With r2SCAN (VASP, relaxed), we obtain for a-Ti0.50(Si,Ge)0.50/Si0.5Ge0.5 interface model 22 with As_Ge in plane 5 (site 3, first shell of 2 Ge and 2 Si) a segregation energy relative to the bulk of -0.29 eV, a change in n-type Schottky barrier height of -0.816 eV and a ΔV (doped − undoped) of 1.71 Å³.